Computed values

Calculations on TcN (P4/mbm, No. 127) with r²SCAN yield a magnetic moment of 0.00 μB/atom. With r²SCAN, we obtain for In₄AlP₅ (I-4, No. 82) a bulk modulus of 73 GPa. With r²SCAN+rVV10, we obtain for Bi₂RuO₅ (P1, No. 1) a volume of 13.9 Å³/atom. Calculations on MgNiFeSnSe₄ (P6₃mc, No. 186) with r²SCAN+rVV10 (remark: the magnetic order is undecided) yield a largest atomic moment of 3.38 μB, a magnetisation of 0.15 T, a size of the spin polarisation at Fermi level of 55 % and a lead of parallel spins over the best other order of -104 meV per magnetic atom. Calculations on Zn3RuO5 (Pmm2) with r²SCAN yield a density of 6.14 g/cm³, an energy above competing phases of 28 meV/atom, a cohesive energy of 4.23 eV/atom and a states at Fermi level of 0.13 per eV per atom. With HSE06, we obtain for LiBe₂BO₄ (I-4, No. 82) a calculated least direct gap of 8.52 eV. Calculations on the (171) surface of TiMn8Ir5 (Cmmm) with r²SCAN yield a work function of 4.73 eV. With r²SCAN, we obtain for Au₂Al₃Si₅ (P2₁/m, No. 11) an energy above competing phases of 65 meV/atom and a states at Fermi level of 0.17 per eV per atom. With r²SCAN, we obtain for Ti2O3 (Im-3m) a magnetic moment of 0.00 μB/atom. Calculations on CaScCF (P4₂/mmc, No. 131) with r²SCAN yield a calculated band gap of 0.45 eV. Calculations on the NaFeCr₄S₈(100) surface (Cm, No. 8) with r²SCAN (remark: may be polar) yield a surface energy of 0.47 J/m2. Calculations on Sc₃B₄C (R-3m, No. 166) with r²SCAN yield a volume of 10.8 Å³/atom.